DFT results

Calculations on HfAgCuRb2Te4 (C222) with DFT (r2SCAN) yield an elastic Debye temperature θD of 151.7 K and a reciprocal of the direction-averaged inverse hole effective mass of 0.806 m₀.